{"compound": "non-crystalline In-Ga oxide of metal composition In:Ga = 2:1", "system": "O atom (neighbours Ga at 1.79 Å (which has 4 O), In at 2.10 Å (6 O), In at 2.13 Å (6 O)), defect-free, melt-quenched sample 3, broadened by 1 eV, energy scale aligned to the experimental peak of ZnO", "method": "LAK with a full core hole on r²SCAN geometries", "remark": "not checked against measurements; a learned potential made the glass", "σ_peak (O K-edge absorption, 1st of 3 peaks) [Mb]": 0.87, "σ_abs at O K-edge peak 2 of 3 [Mb]": 0.98, "photoabsorption cross-section σ at the 3rd of 3 O K-edge peaks [Mb]": 0.36}
{"compound": "alpha-quartz silicon(IV) oxide", "system": "C substituting for O adjacent to a Cu interstitial defect, M_tot = 1 μ_B at q = 0, M_tot = 0 μ_B at q = -1, metastable state at q = 0", "method": "HSE", "remark": "the carrier moves to other atoms on the way, and a lower barrier may exist; one vibration describes it poorly; such barriers missed their lab check, and real ones can be far lower", "non-radiative hole-capture barrier by Marcus theory, starting from charge state -1 [eV]": 1.85}
{"compound": "atomic O adsorbed on Si-terminated MnP-type RhSi(011) (axes b < a < c) precovered with 15.2 Si per nm²", "system": "in-plane cell area 1.58 nm²", "method": "RPBE//rev-vdW-DF2", "remark": "the same calculation in rev-vdW-DF2 missed its lab check on clean surfaces", "formation energy w.r.t. H2O(g) + H2(g) [eV]": -0.91, "shift in adsorption energy vs. the clean surface (positive if weaker) [eV]": -1.34}
{"compound": "wurtzite ZnO co-doped with Li (25% of cation sites) and Al (25% of cation sites)", "system": "zero external stress, single Zn24Li12Al12O48 SQS cell, lowest-lying free (unconstrained) switching path found, 48-f.u. cell", "method": "GGA-PBEsol", "remark": "not checked against measurements", "ferroelectric switching barrier [meV per formula unit]": 33.5}
{"compound": "bare Co(0001) surface", "system": "B atom (in BH2; bonded to 2 H, and to 3 Co of the surface) of the adsorbed product of the step BH3 → BH2* + H*, surface concentration Γ = 1.19 nm⁻²", "method": "RPBE ΔSCF on r²SCAN+rVV10 geometries", "remark": "not checked against measurements; the product may have lower forms", "EB(B 1s) + Φ(adsorbate-free surface) − EB(B 1s of B bonded to 3 H in gas-phase BH3) [eV]": -4.97}
{"compound": "bare Mo(110) surface", "system": "C atom (bonded to 3 H and C; one of 3 alike) of intact adsorbed (3-aminopropyl)triethoxysilane, surface concentration Γ = 0.65 nm⁻²", "method": "r²SCAN+rVV10", "carbon–hydrogen bond length [Å]": 1.09, "d_C-C [Å]": 1.50, "z coordinate relative to the highest non-hydrogen atom of the slab without adsorbate [Å]": 3.9}
{"compound": "surface-hydroxylated m-HfO2(-111) (2.3 OH_t and 2.3 OH_br per nm²)", "system": "O atom (bonded to H and C, and to Hf of the surface; donating an H bond to O) of intact adsorbed tBuOH, surface concentration Γ = 0.76 nm⁻²", "method": "HSE06 ΔSCF on r²SCAN+rVV10 geometries", "remark": "its lab check passed, but had no case like this", "O 1s core ionization energy (relative to the vacuum level of the surface with no adsorbate, calibrated using one experimental peak) [eV]": 537.48, "O 1s relative binding energy (substrate line set to zero) [eV]": 2.28}
{"compound": "the reaction Rh(Me-amd)(CO)2* → Rh(Me-amd)(CO)* + CO* on Rh(111) precovered with 7.6 CO per nm²", "system": "1.57 nm² cell, Me-amd: N,N'-dimethylacetamidinate", "method": "harmonic transition-state theory on RPBE//rev-vdW-DF2", "remark": "any barrier to entering the layer is left out; may be too fast, as any rise to the separated fragments isn't counted", "log10 of the reactive sticking coefficient at 300 °C, neglecting site blocking by the layer": -22.9}
{"compound": "β-Si3N4(0001) with no adsorbed species", "system": "band of the Si-C stretch of CH3 bonded to two Si (one mode per cell) at the reacting site after the step SiMe3(NMe2) → SiMe3* + NMe2*, in-plane cell area of 1.5 nm²", "method": "rev-vdW-DF2", "remark": "not checked against measurements; the product may have lower forms; less sure, as it couples to atoms that were held", "infrared intensity I⊥ (per cell, field perpendicular to the surface plane) [km/mol]": 0.0}
{"compound": "monoclinic zirconium(IV) oxide", "system": "Ca substituting for Zr adjacent to a missing O atom, charge -1, spin 1/2, on the O site with 3 Zr at a mean 2.09 Å, about C1 symmetry, nucleus: O with 4 Zr at 2.16 to 2.27 Å, 2.21 Å from the atom with the most spin", "method": "DD-PBE0 on HSE06 geometries", "a_iso(¹⁷O) [MHz]": -5.76, "uniaxial hyperfine constant b of the oxygen-17 nucleus (A∥ = a + 2b) [MHz]": -1.37, "oxygen-17 quadrupole coupling constant (QCC) [MHz]": -0.56, "Voronoi spin population of the atom [electrons]": 0.009}
{"compound": "amorphous InGaZnO4 with 6.9 OH per nm²", "system": "band of the torsion of OH bonded to Ga (one mode per cell) at the reacting site before the step O-H* + Si2Cl6 → O-Si(SiCl3)Cl2* + HCl (SiCl3 = trichlorosilyl), 1.2 nm² cell", "method": "GGA-PBEsol", "remark": "not checked against measurements; one small patch, and a learned potential made the glass; rough, from few k-points", "integrated IR absorption intensity per cell, summed over both in-plane polarisations [km/mol]": 26}
{"compound": "Ga2O3 in the amorphous state", "system": "Ga atom (bonded to 6 O; 3.85 Å from the defect) at interstitial H (charge -1; as H on metal; nearest metals Ga at 1.7 Å, Ga at 1.9 Å, Ga at 2.8 Å, Ga at 3.2 Å and Ga at 3.3 Å)", "method": "r²SCAN", "remark": "not checked against measurements; a learned potential made the glass; usually not the lowest form at this charge; without the cell's charged background, about 0.2 eV higher per unit of positive charge; with the core hole its sign may differ", "ΔEB(Ga 1s, initial state) with respect to the pristine-film Ga average [eV]": -0.62, "Ga 1s binding energy shift without final-state effects, relative to the same atom in the absence of the defect [eV]": -0.02}
{"compound": "tantalum(III) nitride", "space_group": "P-62m, hexagonal", "system": "bound I–vacancy pair, with the vacancy on the N site,, I with 5 Ta and 6 N neighbors, including N vacancy formation, chemical potentials from gaseous I2 for I and the pure element for N", "method": "r²SCAN", "remark": "not checked against measurements; the small cell strains the trapped impurity, raising its energy", "solution energy E_sol excluding zero-point energy [eV]": 13.00, "dissolution energy including zero-point vibrational energy [eV]": 13.04}
{"compound": "uncharged 180° domain wall in a CuInP2S6-type monolayer of CuScP2Se6", "system": "started between two rows of mobile ions, two walls per 2 cells", "method": "GGA-PBEsol", "remark": "not checked against measurements; the wall may be at a saddle, and functionals differ widely", "domain-wall energy per unit length (negative when stripes are favoured) [meV/Å]": -9.48, "ratio of the peak polar displacement between domain walls to that of the monodomain layer": 1.1}
{"compound": "4H-carborundum", "system": "B substituting for Si adjacent to Be substituting for Si, 4H polytype, charge 0, spin 1/2, on the hexagonal site of Si and the hexagonal site of Si, about C1 symmetry, nucleus: C with 1 Be at 1.82 Å and 3 Si at 1.86 to 1.87 Å, with the most spin", "method": "HSE", "remark": "the cell is far too small for this state", "¹³C hyperfine tensor eigenvalue with the smallest absolute value [MHz]": -0.40, "intermediate-magnitude principal value of the ¹³C hyperfine tensor [MHz]": -0.65, "largest-magnitude principal component of the carbon-13 HFC tensor [MHz]": 29.7, "core spin-polarisation contribution to the ¹³C Fermi contact term [MHz]": -11.8}
{"compound": "bare wurtzite ZnO(10-10)", "system": "reaction BCl3 → BCl2* + Cl* (dissociative adsorption), in-plane supercell area of 1.34 nm²", "method": "r²SCAN+rVV10", "zero-point energy correction to the activation barrier from the adsorbed state [eV]": -0.01, "zero-point energy of the transition state relative to that of the isolated reactants [eV]": 0.02, "ΔZPE of adsorption prior to reaction [eV]": 0.03, "ZPE correction to the reaction energy, separated reactants to product [eV]": 0.03}
{"compound": "clean iridium (111) surface", "system": "ordered monolayer of the sulfonic acid C18H38O3S (R-SO3H → RSO3* + ½ H2, R = octadecyl), 4.49 molecules/nm², 2 per cell", "method": "rev-vdW-DF2", "remark": "this kind of calculation missed its lab check; such changes were mostly too negative", "work-function modification Δϕ due to the coating [eV]": -1.99}
{"compound": "hydroxylated h-La2O3(0001) slab carrying 10.0 OH groups per nm²", "system": "band of the bend of OH bonded to Hf and two La (the lower in wavenumber of 2 such; one mode per cell) at the reacting site after the step O-H* + O-HfCl3* → (O)2HfCl2* + HCl (earlier: HfCl4 binds at O-H and loses Cl as HCl), in-plane cell area of 1.2 nm²", "method": "rev-vdW-DF2", "remark": "not checked against measurements; one of several forms of this termination; the product may have lower forms", "infrared intensity I⊥ (per cell, field perpendicular to the surface plane) [km/mol]": 0.5}
{"compound": "thermal ALD of W on W(110) from WO2Cl2, then SiH4", "system": "doses: 10 Pa for 2 s then 100 Pa for 10 s, with 5 s purges", "method": "a mean-field microkinetic model on rev-vdW-DF2 (worse than guessing on published processes)", "remark": "this model missed its lab check; some by-products' volatility is assumed; saturation is unsure, as dense layers rebuild the surface; no growth of W, with solid SiO2 favoured; that may be false, as this functional puts deposition too far uphill", "net growth per cycle (GPC) of W at 100 °C [atoms/nm²]": 0.00, "net growth per cycle (GPC) of W at 200 °C [atoms/nm²]": 0.00, "net growth per cycle (GPC) of W at 300 °C [atoms/nm²]": 0.00, "net growth per cycle (GPC) of W at 400 °C [atoms/nm²]": 0.00}
{"compound": "the reaction N2* → 2 N* on Si-terminated NbSi2(10-12) precovered with 15.6 Si per nm²", "system": "1.53 nm² cell", "method": "RPBE//rev-vdW-DF2", "remark": "the surface itself rearranges; the layer rearranges into a lower form than its reference; an adsorbed state may be short-lived; the layer has a lower arrangement that the search missed; the barrier may be far too high, as the path may not begin at the reactant's lowest pose; the layer is metastable", "activation energy from the adsorbed reactant [eV]": 1.94}
{"compound": "ordered In0.25Al0.75As", "space_group": "P-43m, cubic", "system": "Fe substituting for In, atomically ordered alloy", "method": "HSE", "remark": "this method missed its lab check on levels", "spectral width of the emission at T = 300 K (e⁻ capture, initial q = 0) [eV]": 0.21}
{"compound": "wurtzite GaN", "space_group": "P63mc", "system": "Sn on Ga's site next to a vacancy of Ga, charge 0, spin 1, about Cs symmetry", "method": "r²SCAN on HSE06 geometries", "sum of Ga atomic spin populations [electrons]": -0.03, "sum of N atomic spin populations [electrons]": 2.03, "sum of Sn atomic spin populations [electrons]": 0.00}
{"compound": "SiH3SiH2 on Si-terminated tetragonal WSi2(112) in the presence of preadsorbed fluorine (16.9 × 10¹⁴ atoms/cm²)", "system": "in-plane cell area 1.24 nm²", "method": "r²SCAN+rVV10//rev-vdW-DF2", "remark": "the same calculation in rev-vdW-DF2 missed its lab check on clean surfaces; the surface itself rearranges; the layer rearranges into a lower form than its reference; may include a further rebuilding of the surface", "formation energy w.r.t. SiH4(g) + H2(g) [eV]": 0.43, "shift in adsorption energy vs. the clean surface (positive if weaker) [eV]": 1.44}
{"compound": "amorphous In-Ga-Zn oxide (In:Ga:Zn = 1:4:1)", "system": "O atom (bonded to 3 Ga; 3.66 Å from the defect) at an O vacancy holding two H (charge +2; as one H on metal and a hydroxyl; the missing O was bonded to 3 Ga and 1 Zn; nearest metals Ga at 1.8 Å, Ga at 2.0 Å, Ga at 2.4 Å, Zn at 2.7 Å and Ga at 3.5 Å)", "method": "r²SCAN", "remark": "not checked against measurements; a learned potential made the glass; without the cell's charged background, about 0.2 eV higher per unit of positive charge; with the core hole its sign may differ", "ΔEB(O 1s, initial state) with respect to the pristine-film O average [eV]": -0.35, "O 1s binding energy shift without final-state effects, relative to the same atom in the absence of the defect [eV]": -0.11}